- SrAl2ThO6 (space group Pmma): r²SCAN volume 10.8 Å³ per atom
- AlFeSm (space group Amm2, No. 38): r²SCAN volume 19.4 Å³ per atom